Relaxed structures from a DFT study of Pt on Zn's site in ZnO (P63mc)

They can include metastable forms and reference structures, such as a clean host or a free molecule. Learned potentials proposed many of the starting structures, and made any amorphous part.

A periodic cell (O150PtZn149, charge +2, net moment 2 μB), relaxed in HSE06:
300
Lattice="16.2469 0 0 -8.1234 14.0702 0 0 0 15.663" pbc="T T T"
Zn 9.748 7.376 0.017
Zn -3.232 7.494 0.004
Zn 6.481 7.494 0.004
Zn -4.764 10.382 0.017
Zn 8.012 10.382 0.017
Zn -6.499 13.153 0.004
O 9.748 9.38 0.295
O -0.004 1.875 1.974
O 3.253 1.875 1.974
O 6.504 1.873 1.97
O 9.748 1.876 1.972
O 12.992 1.873 1.97
O -1.628 4.688 1.974
O 1.624 4.69 1.975
O 4.877 4.688 1.974
O 8.12 4.678 1.977
O 11.375 4.678 1.977
O -3.251 7.505 1.994
O 0 7.508 1.974
O 3.248 7.508 1.974
O 6.499 7.505 1.994
O -1.613 10.322 1.977
O 1.624 10.325 1.97
O 4.862 10.322 1.977
O -6.499 13.132 1.994
O -3.241 13.141 1.977
O 0 13.133 1.972
O 3.248 13.133 1.972
O 6.489 13.141 1.977
O 9.748 7.382 2.089
O -4.768 10.38 2.089
O 8.017 10.38 2.089
Pt 9.748 9.38 2.322
Zn 8.127 0.936 2.601
Zn 11.368 0.936 2.601
Zn 1.624 0.972 2.608
Zn 4.884 0.958 2.606
Zn 14.612 0.958 2.606
Zn 6.486 3.734 2.606
Zn 9.748 3.736 2.61
Zn 13.009 3.734 2.606
Zn 0.002 3.754 2.601
Zn 3.246 3.754 2.601
Zn -1.596 6.55 2.608
Zn 4.845 6.55 2.608
Zn 1.624 6.563 2.601
Zn 0.022 9.379 2.606
Zn 3.227 9.379 2.606
Zn -1.611 12.203 2.61
Zn 1.624 12.199 2.601
Zn 4.86 12.203 2.61
Zn 8.024 6.487 2.68
Zn 11.472 6.487 2.68
Zn -3.131 9.335 2.68
Zn 6.38 9.335 2.68
Zn -4.855 12.32 2.68
Zn 8.104 12.32 2.68
O 9.748 9.38 4.359
O 1.624 0.942 4.588
O 4.873 0.938 4.588
O 8.122 0.939 4.585
O 11.374 0.939 4.585
O 14.623 0.938 4.588
O 0 3.752 4.584
O 3.249 3.752 4.584
O 6.499 3.753 4.588
O 9.748 3.755 4.59
O 12.997 3.753 4.588
O -1.622 6.565 4.588
O 1.624 6.567 4.584
O 4.871 6.565 4.588
O 8.111 6.564 4.631
O 11.385 6.564 4.631
O -3.242 9.371 4.631
O -0.001 9.38 4.588
O 3.25 9.38 4.588
O 6.49 9.371 4.631
O -4.879 12.206 4.631
O -1.627 12.193 4.59
O 1.624 12.193 4.585
O 4.876 12.193 4.59
O 8.127 12.206 4.631
Zn -0.003 1.883 5.218
Zn 3.251 1.883 5.218
Zn 6.501 1.875 5.218
Zn 9.748 1.87 5.215
Zn 12.995 1.875 5.218
Zn -1.621 4.685 5.218
Zn 1.624 4.69 5.212
Zn 4.869 4.685 5.218
Zn 8.122 4.665 5.239
Zn 11.374 4.665 5.239
Zn 0.006 7.503 5.218
Zn 3.242 7.503 5.218
Zn 9.748 7.494 5.192
Zn -4.865 10.324 5.192
Zn -1.602 10.33 5.239
Zn 1.624 10.321 5.218
Zn 4.851 10.33 5.239
Zn 8.114 10.324 5.192
Zn -3.228 13.146 5.239
Zn 0.005 13.136 5.215
Zn 3.244 13.136 5.215
Zn 6.477 13.146 5.239
Zn -3.224 7.49 5.256
Zn 6.473 7.49 5.256
Zn -6.499 13.162 5.256
O -0.001 1.876 7.2
O 3.249 1.876 7.2
O 6.498 1.876 7.2
O 9.748 1.876 7.198
O 12.997 1.876 7.2
O -1.626 4.69 7.2
O 1.624 4.69 7.196
O 4.874 4.69 7.2
O 8.126 4.688 7.214
O 11.37 4.688 7.214
O -3.246 7.502 7.225
O -0.001 7.505 7.2
O 3.249 7.505 7.2
O 6.495 7.502 7.225
O 9.748 7.531 7.178
O -4.897 10.305 7.178
O -1.624 10.322 7.214
O 1.624 10.318 7.2
O 4.873 10.322 7.214
O 8.146 10.305 7.178
O -6.499 13.137 7.225
O -3.246 13.131 7.214
O 0 13.133 7.198
O 3.249 13.133 7.198
O 6.495 13.131 7.214
Zn 4.874 0.945 7.83
Zn 8.124 0.938 7.824
Zn 11.372 0.938 7.824
Zn 14.622 0.945 7.83
Zn 1.624 0.953 7.837
Zn 6.493 3.749 7.83
Zn 9.748 3.741 7.837
Zn 13.003 3.749 7.83
Zn 0.002 3.754 7.824
Zn 3.247 3.754 7.824
Zn -1.613 6.559 7.837
Zn 1.624 6.564 7.824
Zn 4.861 6.559 7.837
Zn 8.124 6.563 7.814
Zn 11.372 6.562 7.814
Zn -3.247 9.383 7.814
Zn 0.005 9.377 7.83
Zn 3.244 9.377 7.83
Zn 6.495 9.383 7.814
Zn -4.871 12.196 7.814
Zn -1.615 12.2 7.837
Zn 1.624 12.195 7.824
Zn 4.864 12.2 7.837
Zn 8.119 12.196 7.814
Zn 9.748 9.38 7.872
O 1.624 0.942 9.819
O 4.873 0.942 9.814
O 8.123 0.938 9.809
O 11.372 0.938 9.809
O 14.623 0.942 9.814
O 0.001 3.753 9.809
O 3.248 3.753 9.809
O 6.495 3.751 9.814
O 9.748 3.752 9.82
O 13.001 3.751 9.814
O -1.621 6.564 9.819
O 1.624 6.565 9.809
O 4.87 6.564 9.819
O 8.117 6.56 9.806
O 11.378 6.56 9.806
O -3.241 9.378 9.806
O 0.003 9.378 9.814
O 3.246 9.378 9.814
O 6.49 9.378 9.806
O -4.872 12.203 9.806
O -1.625 12.195 9.82
O 1.624 12.195 9.809
O 4.874 12.195 9.82
O 8.121 12.203 9.806
O 9.748 9.38 9.895
Zn -0.001 1.883 10.436
Zn 3.25 1.883 10.436
Zn 6.501 1.875 10.433
Zn 9.748 1.871 10.435
Zn 12.994 1.875 10.433
Zn -1.62 4.686 10.436
Zn 1.624 4.69 10.432
Zn 4.869 4.686 10.436
Zn 8.117 4.676 10.434
Zn 11.379 4.676 10.434
Zn 9.748 7.443 10.399
Zn -3.24 7.499 10.428
Zn 0.006 7.502 10.436
Zn 3.243 7.502 10.436
Zn 6.489 7.499 10.428
Zn -4.821 10.349 10.399
Zn -1.61 10.32 10.434
Zn 1.624 10.322 10.433
Zn 4.858 10.32 10.434
Zn 8.07 10.349 10.399
Zn -6.499 13.143 10.428
Zn -3.24 13.145 10.434
Zn 0.005 13.135 10.435
Zn 3.244 13.135 10.435
Zn 6.489 13.145 10.434
O 0 1.876 12.423
O 3.249 1.876 12.423
O 6.501 1.875 12.419
O 9.748 1.876 12.421
O 12.995 1.875 12.419
O -1.625 4.691 12.423
O 1.624 4.69 12.418
O 4.874 4.691 12.423
O 8.124 4.69 12.424
O 11.372 4.69 12.424
O -3.253 7.506 12.422
O -0.001 7.505 12.423
O 3.249 7.505 12.423
O 6.502 7.506 12.422
O 9.748 7.487 12.437
O -4.859 10.327 12.437
O -1.625 10.319 12.424
O 1.624 10.321 12.419
O 4.874 10.319 12.424
O 8.108 10.327 12.437
O -6.499 13.129 12.422
O -3.25 13.132 12.424
O 0 13.133 12.421
O 3.249 13.133 12.421
O 6.498 13.132 12.424
Zn 9.748 9.38 12.569
Zn 1.624 0.948 13.04
Zn 4.876 0.946 13.038
Zn 8.125 0.937 13.041
Zn 11.371 0.937 13.041
Zn 14.619 0.946 13.038
Zn 6.493 3.746 13.038
Zn 9.748 3.745 13.041
Zn 13.002 3.746 13.038
Zn 0.002 3.754 13.041
Zn 3.246 3.754 13.041
Zn 8.099 6.548 13.045
Zn 11.397 6.548 13.045
Zn -1.616 6.561 13.04
Zn 1.624 6.563 13.041
Zn 4.865 6.561 13.04
Zn -3.221 9.369 13.045
Zn 0.008 9.379 13.038
Zn 3.241 9.379 13.038
Zn 6.47 9.369 13.045
Zn -4.87 12.225 13.045
Zn -1.618 12.198 13.041
Zn 1.624 12.196 13.041
Zn 4.867 12.198 13.041
Zn 8.119 12.225 13.045
O 1.624 0.935 15.032
O 4.871 0.942 15.026
O 8.123 0.939 15.028
O 11.373 0.939 15.028
O 14.624 0.942 15.026
O 0.001 3.753 15.028
O 3.247 3.753 15.028
O 6.494 3.753 15.026
O 9.748 3.758 15.032
O 13.001 3.753 15.026
O -1.628 6.568 15.032
O 1.624 6.565 15.028
O 4.877 6.568 15.032
O 8.12 6.571 15.042
O 11.375 6.571 15.042
O -3.253 9.376 15.042
O 0.001 9.377 15.026
O 3.248 9.377 15.026
O 6.501 9.376 15.042
O -4.88 12.194 15.042
O -1.63 12.191 15.032
O 1.624 12.194 15.028
O 4.879 12.191 15.032
O 8.129 12.194 15.042
Zn -0.001 1.883 15.649
Zn 3.249 1.883 15.649
Zn 6.5 1.875 15.646
Zn 9.748 1.872 15.649
Zn 12.995 1.875 15.646
Zn -1.619 4.687 15.649
Zn 4.868 4.687 15.649
Zn 0.006 7.501 15.649
Zn 3.243 7.501 15.649
Zn 1.624 10.321 15.646
Zn 0.004 13.135 15.649
Zn 3.245 13.135 15.649
Zn 1.624 4.69 15.651
Zn 8.113 4.665 15.652
Zn 11.382 4.665 15.652
Zn -1.598 10.323 15.652
Zn 4.847 10.323 15.652
Zn -3.232 13.154 15.652
Zn 6.481 13.154 15.652

A periodic cell (O150PtZn149, charge +1, net moment 1 μB), relaxed in HSE06:
300
Lattice="16.2469 0 0 -8.1234 14.0702 0 0 0 15.663" pbc="T T T"
Zn 0.004 1.849 0.006
Zn 3.258 1.837 0.027
Zn 6.515 1.874 0.005
Zn -1.618 4.694 0.001
Zn 4.912 4.679 0.032
Zn 8.144 4.694 0
Zn -3.271 7.522 0.006
Zn 6.486 7.503 -0.002
Zn -1.654 10.346 0.027
Zn 1.634 10.357 0.032
Zn -3.254 13.13 0.007
Zn 0.006 13.148 0.005
Zn 3.263 13.149 0
O 3.207 7.48 1.916
O 0.002 1.867 1.988
O 3.249 1.861 2.004
O 6.504 1.876 1.988
O 9.756 1.881 1.981
O 13.005 1.881 1.98
O -1.621 4.693 1.984
O 1.626 4.701 1.956
O 4.884 4.684 2.007
O 8.13 4.691 1.984
O 11.381 4.694 1.98
O -3.257 7.512 1.988
O 0.009 7.501 1.956
O 6.488 7.503 1.982
O 9.74 7.504 1.981
O -4.884 10.318 1.98
O -1.639 10.326 2.004
O 1.624 10.331 2.007
O 4.867 10.31 1.982
O 8.114 10.313 1.978
O -6.504 13.124 1.98
O -3.253 13.131 1.989
O 0.002 13.138 1.988
O 3.254 13.138 1.984
O 6.494 13.126 1.981
Zn 1.621 0.922 2.615
Zn 4.885 0.934 2.615
Zn 8.134 0.945 2.609
Zn 11.38 0.945 2.606
Zn 14.619 0.93 2.607
Zn 0.001 3.745 2.582
Zn 3.251 3.745 2.584
Zn 6.515 3.749 2.617
Zn 9.757 3.756 2.606
Zn 12.999 3.754 2.607
Zn -1.631 6.571 2.582
Zn 1.612 6.559 2.623
Zn 4.853 6.573 2.57
Zn 8.116 6.567 2.606
Zn 11.364 6.568 2.606
Zn -3.265 9.386 2.615
Zn -0.006 9.386 2.584
Zn 3.244 9.36 2.57
Zn 6.494 9.378 2.608
Zn 9.739 9.38 2.604
Zn -4.879 12.192 2.608
Zn -1.623 12.206 2.615
Zn 1.629 12.211 2.617
Zn 4.87 12.188 2.606
Zn 8.118 12.187 2.604
O 1.622 0.932 4.599
O 4.882 0.936 4.598
O 8.131 0.943 4.594
O 11.377 0.942 4.592
O 14.618 0.932 4.593
O -0.009 3.741 4.578
O 3.255 3.742 4.58
O 6.506 3.751 4.6
O 9.753 3.755 4.592
O 12.999 3.754 4.594
O -1.639 6.565 4.578
O 1.614 6.561 4.649
O 4.87 6.564 4.567
O 8.117 6.565 4.592
O 11.365 6.566 4.593
O -3.257 9.382 4.599
O -0.006 9.391 4.58
O 3.245 9.378 4.567
O 6.49 9.375 4.594
O 9.741 9.38 4.591
O -4.878 12.193 4.593
O -1.623 12.203 4.598
O 1.627 12.201 4.6
O 4.87 12.19 4.592
O 8.119 12.189 4.591
Zn -0.007 1.861 5.213
Zn 3.254 1.86 5.207
Zn 6.506 1.874 5.218
Zn 9.754 1.88 5.216
Zn 12.999 1.877 5.217
Zn 1.623 4.632 5.169
Zn -1.628 4.689 5.208
Zn 4.881 4.688 5.198
Zn 8.131 4.691 5.217
Zn 11.374 4.691 5.217
Zn -3.266 7.507 5.213
Zn -0.052 7.533 5.169
Zn 3.284 7.525 5.172
Zn 6.497 7.5 5.211
Zn 9.74 7.506 5.213
Zn -4.885 10.319 5.218
Zn -1.637 10.331 5.207
Zn 1.626 10.326 5.198
Zn 4.869 10.319 5.211
Zn 8.116 10.314 5.216
Zn -6.505 13.123 5.218
Zn -3.254 13.13 5.216
Zn 0.002 13.14 5.218
Zn 3.253 13.139 5.217
Zn 6.495 13.125 5.213
O 0.001 1.87 7.201
O 3.25 1.866 7.194
O 6.503 1.877 7.203
O 9.755 1.881 7.202
O 13.005 1.883 7.204
O -1.612 4.698 7.201
O 1.625 4.666 7.204
O 4.874 4.693 7.191
O 8.128 4.692 7.203
O 11.382 4.694 7.204
O -3.255 7.509 7.201
O -0.021 7.518 7.204
O 3.247 7.503 7.201
O 6.48 7.497 7.202
O 9.738 7.505 7.2
O -4.884 10.316 7.203
O -1.634 10.324 7.194
O 1.626 10.317 7.191
O 4.858 10.306 7.202
O 8.11 10.311 7.202
O -6.506 13.126 7.203
O -3.255 13.129 7.2
O 0.003 13.136 7.203
O 3.253 13.136 7.203
O 6.494 13.124 7.2
Zn 1.608 6.557 7.381
Zn 1.627 0.927 7.824
Zn 4.882 0.933 7.818
Zn 8.132 0.943 7.825
Zn 11.379 0.943 7.824
Zn 14.619 0.926 7.821
Zn -0.018 3.729 7.832
Zn 3.278 3.728 7.814
Zn 6.507 3.751 7.82
Zn 9.755 3.755 7.824
Zn 13.002 3.755 7.828
Zn -1.654 6.563 7.832
Zn 4.877 6.553 7.84
Zn 8.116 6.567 7.823
Zn 11.361 6.57 7.821
Zn -3.258 9.388 7.824
Zn -0.008 9.418 7.814
Zn 3.239 9.39 7.84
Zn 6.489 9.375 7.826
Zn 9.738 9.38 7.826
Zn -4.878 12.192 7.825
Zn -1.626 12.205 7.818
Zn 1.628 12.202 7.82
Zn 4.871 12.188 7.823
Zn 8.118 12.187 7.826
O 1.632 0.933 9.812
O 4.895 0.935 9.802
O 8.14 0.948 9.81
O 11.388 0.948 9.81
O 14.619 0.923 9.808
O 0.003 3.73 9.819
O 3.28 3.724 9.796
O 6.509 3.755 9.807
O 9.764 3.76 9.81
O 13.024 3.768 9.817
O -1.643 6.581 9.819
O 4.818 6.556 9.826
O 8.1 6.568 9.81
O 11.357 6.572 9.808
O 3.212 9.337 9.826
O -3.251 9.39 9.812
O -0.009 9.421 9.796
O 6.474 9.366 9.813
O 9.736 9.379 9.811
O -4.875 12.194 9.81
O -1.618 12.215 9.802
O 1.632 12.202 9.807
O 4.863 12.174 9.81
O 8.116 12.185 9.811
Zn -0.007 1.836 10.439
Zn 3.272 1.837 10.442
Zn 6.514 1.877 10.434
Zn 9.763 1.885 10.435
Zn 13.009 1.885 10.434
Zn 8.137 4.691 10.432
Zn 11.386 4.696 10.434
Zn -3.288 7.52 10.439
Zn 6.476 7.493 10.441
Zn 9.728 7.505 10.434
Zn -4.888 10.32 10.436
Zn 4.853 10.305 10.441
Zn 8.105 10.308 10.434
Zn -1.647 10.358 10.442
Zn -6.505 13.12 10.436
Zn -3.251 13.132 10.43
Zn 0.007 13.145 10.434
Zn 3.256 13.144 10.432
Zn 6.489 13.115 10.434
Zn 1.654 4.508 10.485
Zn -1.605 4.702 10.451
Zn 4.891 4.674 10.452
Zn 3.253 7.507 10.526
Zn -0.144 7.621 10.485
Zn 1.618 10.342 10.452
O 1.488 6.488 10.69
O 3.292 1.812 12.422
O 0.014 1.86 12.422
O 6.522 1.874 12.421
O 9.775 1.892 12.421
O 13.03 1.904 12.42
O -1.553 4.732 12.44
O 4.939 4.673 12.432
O 8.164 4.697 12.417
O 11.413 4.706 12.42
O -3.257 7.525 12.422
O 6.491 7.493 12.424
O 9.744 7.507 12.418
O -4.887 10.319 12.42
O 4.86 10.318 12.424
O 8.108 10.31 12.419
O -1.659 10.388 12.422
O 1.642 10.384 12.432
O -6.505 13.122 12.42
O -3.256 13.129 12.413
O 6.499 13.128 12.418
O 0.01 13.154 12.421
O 3.275 13.164 12.417
O 1.812 4.451 12.513
O 3.303 7.535 12.511
O -0.114 7.787 12.513
Pt 1.389 6.431 12.733
Zn 14.629 0.926 13.05
Zn 11.404 0.967 13.047
Zn 9.789 3.765 13.047
Zn 13.039 3.776 13.045
Zn 8.126 6.569 13.048
Zn 11.366 6.579 13.05
Zn 6.485 9.373 13.045
Zn 9.737 9.382 13.045
Zn -4.877 12.193 13.046
Zn 4.878 12.195 13.048
Zn 8.12 12.185 13.045
Zn 1.643 0.922 13.05
Zn 4.92 0.91 13.06
Zn 8.155 0.957 13.05
Zn 3.443 3.629 13.144
Zn 0.023 3.708 13.086
Zn 6.569 3.742 13.057
Zn 4.898 6.53 13.084
Zn -1.652 6.609 13.086
Zn -3.255 9.405 13.05
Zn 3.229 9.419 13.084
Zn -0.01 9.61 13.144
Zn -1.627 12.249 13.06
Zn 1.651 12.261 13.057
O 1.523 6.508 14.812
O 1.633 0.929 15.036
O 4.892 0.935 15.043
O 8.14 0.948 15.034
O 11.388 0.95 15.031
O 14.625 0.928 15.034
O 6.522 3.749 15.039
O 9.766 3.76 15.031
O 13.012 3.761 15.028
O 8.112 6.568 15.034
O 11.366 6.574 15.034
O -3.253 9.392 15.036
O 6.485 9.373 15.03
O 9.739 9.38 15.031
O -4.873 12.195 15.032
O -1.619 12.212 15.043
O 1.633 12.217 15.039
O 4.869 12.184 15.034
O 8.118 12.187 15.031
O -0.002 3.731 15.054
O 3.29 3.725 15.102
O 4.854 6.548 15.06
O -1.645 6.575 15.054
O -0.004 9.429 15.102
O 3.223 9.372 15.06
Zn 1.636 4.667 15.618
Zn -0.015 7.526 15.618
Zn 3.181 7.465 15.561
Zn 9.764 1.886 15.659
Zn 13.011 1.885 15.658
Zn 11.387 4.698 15.658
Zn 9.737 7.507 15.659
Zn -4.888 10.321 15.658
Zn 4.866 10.309 15.661
Zn 8.111 10.312 15.655
Zn -6.504 13.119 15.658
Zn 6.495 13.122 15.659

A periodic cell (O150PtZn149), relaxed in HSE06:
300
Lattice="16.2469 0 0 -8.1234 14.0702 0 0 0 15.663" pbc="T T T"
Zn 3.257 1.841 0.023
Zn 6.512 1.874 0.009
Zn 9.76 1.883 0.004
Zn 13.008 1.88 0.001
Zn 4.91 4.682 0.026
Zn 8.142 4.693 0.006
Zn 11.381 4.697 0.001
Zn 9.741 7.509 0
Zn -1.652 10.343 0.023
Zn 1.635 10.353 0.026
Zn -3.254 13.13 0.01
Zn 0.005 13.146 0.009
Zn 3.261 13.147 0.006
Zn 6.499 13.124 0
O 3.202 7.477 1.876
O 0 1.863 1.987
O 3.248 1.857 2.005
O 6.503 1.874 1.994
O 9.753 1.879 1.989
O 13.001 1.877 1.988
O -1.627 4.689 1.983
O 1.622 4.691 1.952
O 4.883 4.68 2.006
O 8.129 4.69 1.991
O 11.375 4.693 1.988
O -3.261 7.511 1.987
O -0.001 7.501 1.952
O 6.489 7.503 1.976
O 9.74 7.505 1.987
O -4.885 10.319 1.982
O -1.642 10.327 2.005
O 1.62 10.331 2.006
O 4.868 10.31 1.976
O 8.115 10.314 1.975
O -6.504 13.123 1.982
O -3.254 13.13 1.994
O 0 13.138 1.994
O 3.251 13.138 1.991
O 6.495 13.125 1.987
Zn 4.841 6.578 2.543
Zn 3.243 9.346 2.543
Zn 1.619 0.922 2.613
Zn 4.882 0.934 2.617
Zn 8.131 0.943 2.615
Zn 11.377 0.942 2.612
Zn 14.619 0.929 2.608
Zn -0.002 3.744 2.576
Zn 3.246 3.745 2.577
Zn 6.51 3.749 2.617
Zn 9.753 3.754 2.612
Zn 12.997 3.752 2.607
Zn -1.633 6.569 2.576
Zn 1.612 6.559 2.592
Zn 8.111 6.568 2.603
Zn 11.363 6.568 2.608
Zn -3.266 9.384 2.613
Zn -0.008 9.381 2.577
Zn 6.493 9.377 2.598
Zn 9.738 9.381 2.605
Zn -4.88 12.191 2.61
Zn -1.625 12.204 2.617
Zn 1.628 12.206 2.617
Zn 4.87 12.183 2.603
Zn 8.119 12.185 2.605
O 4.866 6.565 4.547
O 3.244 9.374 4.547
O 1.621 0.929 4.598
O 4.88 0.934 4.601
O 8.128 0.941 4.6
O 11.374 0.94 4.597
O 14.617 0.93 4.594
O -0.01 3.739 4.575
O 3.251 3.741 4.576
O 6.504 3.75 4.6
O 9.75 3.753 4.597
O 12.996 3.751 4.594
O -1.641 6.564 4.575
O 1.612 6.559 4.621
O 8.116 6.565 4.59
O 11.363 6.566 4.594
O -3.259 9.381 4.598
O -0.009 9.388 4.576
O 6.49 9.376 4.586
O 9.74 9.38 4.592
O -4.879 12.192 4.597
O -1.625 12.202 4.601
O 1.625 12.2 4.6
O 4.869 12.188 4.59
O 8.119 12.187 4.592
Zn -0.007 1.862 5.212
Zn 3.25 1.862 5.207
Zn 6.503 1.875 5.223
Zn 9.751 1.878 5.222
Zn 12.998 1.875 5.218
Zn 1.621 4.641 5.162
Zn -1.629 4.688 5.204
Zn 4.876 4.693 5.188
Zn 8.127 4.692 5.219
Zn 11.372 4.691 5.218
Zn -3.265 7.506 5.212
Zn -0.045 7.526 5.162
Zn 3.275 7.519 5.16
Zn 6.489 7.499 5.202
Zn 9.737 7.505 5.215
Zn -4.886 10.317 5.222
Zn -1.636 10.326 5.207
Zn 1.628 10.319 5.188
Zn 4.864 10.313 5.202
Zn 8.112 10.312 5.218
Zn -6.506 13.123 5.222
Zn -3.256 13.129 5.221
Zn 0.001 13.137 5.223
Zn 3.252 13.135 5.219
Zn 6.494 13.123 5.215
O 0 1.868 7.198
O 3.247 1.865 7.193
O 6.501 1.877 7.206
O 9.753 1.879 7.205
O 13.003 1.879 7.202
O -1.616 4.696 7.193
O 1.624 4.668 7.195
O 4.872 4.692 7.177
O 8.125 4.692 7.202
O 11.378 4.694 7.202
O -3.257 7.509 7.198
O -0.02 7.515 7.195
O 3.242 7.5 7.181
O 6.478 7.497 7.189
O 9.737 7.505 7.2
O -4.884 10.316 7.207
O -1.636 10.323 7.193
O 1.625 10.316 7.177
O 4.857 10.304 7.189
O 8.109 10.31 7.203
O -6.506 13.126 7.207
O -3.256 13.129 7.204
O 0.001 13.134 7.206
O 3.252 13.133 7.202
O 6.494 13.123 7.2
Zn 1.608 6.557 7.418
Zn 1.625 0.93 7.832
Zn 4.878 0.934 7.824
Zn 8.129 0.941 7.831
Zn 11.378 0.939 7.828
Zn 14.62 0.926 7.825
Zn -0.018 3.731 7.832
Zn 3.276 3.731 7.813
Zn 6.5 3.755 7.823
Zn 9.751 3.756 7.828
Zn 13 3.754 7.826
Zn -1.653 6.562 7.832
Zn 4.872 6.555 7.839
Zn 8.11 6.57 7.825
Zn 11.361 6.57 7.825
Zn -3.257 9.385 7.832
Zn -0.005 9.414 7.813
Zn 3.238 9.384 7.839
Zn 6.483 9.372 7.828
Zn 9.736 9.379 7.831
Zn -4.88 12.191 7.832
Zn -1.626 12.2 7.824
Zn 1.628 12.195 7.823
Zn 4.87 12.181 7.825
Zn 8.116 12.185 7.831
O 1.632 0.935 9.817
O 4.893 0.934 9.806
O 8.137 0.946 9.814
O 11.384 0.946 9.81
O 14.619 0.924 9.808
O -0.003 3.726 9.809
O 3.284 3.721 9.787
O 6.508 3.754 9.806
O 9.76 3.758 9.81
O 13.013 3.761 9.808
O -1.649 6.577 9.809
O 4.821 6.551 9.805
O 8.102 6.569 9.805
O 11.359 6.571 9.808
O 3.209 9.342 9.805
O -3.249 9.388 9.817
O -0.01 9.426 9.787
O 6.474 9.366 9.81
O 9.738 9.38 9.814
O -4.876 12.194 9.816
O -1.619 12.214 9.806
O 1.631 12.202 9.806
O 4.865 12.175 9.805
O 8.118 12.185 9.814
Zn 6.511 1.88 10.438
Zn 9.761 1.884 10.437
Zn 13.007 1.884 10.437
Zn 8.133 4.696 10.434
Zn 11.385 4.695 10.437
Zn 9.727 7.503 10.438
Zn -4.885 10.317 10.444
Zn 8.1 10.305 10.441
Zn -6.506 13.123 10.444
Zn -3.25 13.132 10.436
Zn 0.009 13.141 10.438
Zn 3.258 13.138 10.434
Zn 6.487 13.115 10.438
Zn -0.008 1.845 10.452
Zn 3.271 1.847 10.452
Zn 1.653 4.512 10.491
Zn -1.609 4.7 10.451
Zn 4.886 4.685 10.455
Zn -3.281 7.513 10.452
Zn 6.46 7.489 10.453
Zn -0.14 7.618 10.491
Zn 1.626 10.331 10.455
Zn 4.842 10.293 10.453
Zn -1.639 10.352 10.452
Zn 3.238 7.498 10.584
O 1.466 6.475 10.655
O 3.304 1.818 12.429
O 0.013 1.884 12.429
O 6.525 1.873 12.425
O 9.769 1.889 12.423
O 13.016 1.889 12.421
O -1.629 4.688 12.424
O 4.969 4.677 12.431
O 8.173 4.692 12.418
O 11.393 4.7 12.421
O -3.236 7.512 12.429
O 6.589 7.501 12.421
O 9.782 7.51 12.42
O 3.586 7.699 12.44
O -4.87 10.319 12.427
O 8.128 10.321 12.423
O -1.648 10.395 12.429
O 1.661 10.408 12.431
O 4.916 10.398 12.421
O -6.496 13.136 12.427
O -3.252 13.131 12.419
O 0.01 13.157 12.425
O 3.275 13.175 12.418
O 6.52 13.159 12.42
O 1.828 4.409 12.491
O -0.142 7.821 12.491
Pt 1.23 6.338 12.722
Zn 1.641 0.949 13.047
Zn -3.232 9.39 13.047
Zn 6.484 9.372 13.027
Zn 9.748 9.383 13.044
Zn -4.874 12.195 13.047
Zn 8.126 12.193 13.044
Zn 4.92 0.913 13.064
Zn 8.152 0.955 13.055
Zn 11.396 0.966 13.054
Zn 14.639 0.954 13.053
Zn 3.456 3.657 13.141
Zn 6.577 3.744 13.06
Zn 0.021 3.777 13.068
Zn 9.784 3.759 13.054
Zn 13.008 3.758 13.054
Zn -1.593 6.572 13.068
Zn 4.945 6.555 13.067
Zn 8.173 6.564 13.056
Zn 11.395 6.573 13.053
Zn 3.275 9.448 13.067
Zn 0.021 9.607 13.141
Zn -1.623 12.247 13.064
Zn 4.896 12.239 13.056
Zn 1.656 12.267 13.06
O 1.484 6.485 14.82
O 1.633 0.929 15.038
O 4.892 0.932 15.049
O 8.138 0.946 15.041
O 11.382 0.948 15.04
O 14.621 0.929 15.04
O 6.525 3.745 15.046
O 9.761 3.755 15.04
O 12.997 3.752 15.04
O 8.122 6.564 15.045
O 11.364 6.57 15.04
O -3.253 9.392 15.038
O 6.489 9.375 15.024
O 9.742 9.381 15.033
O -4.872 12.196 15.036
O -1.621 12.213 15.049
O 1.631 12.221 15.046
O 4.871 12.195 15.045
O 8.121 12.189 15.033
O -0.016 3.723 15.053
O 3.29 3.723 15.107
O 4.864 6.541 15.061
O -1.658 6.568 15.053
O -0.005 9.431 15.107
O 3.223 9.384 15.061
Zn 3.16 7.453 15.477
Zn 1.625 4.666 15.603
Zn -0.021 7.517 15.603
Zn 6.485 7.504 15.649
Zn 4.867 10.307 15.649
Zn 8.111 10.311 15.648
Zn 0.002 1.854 15.661
Zn -1.623 4.691 15.655
Zn -3.268 7.518 15.661
Zn -4.885 10.32 15.656
Zn -6.503 13.122 15.656
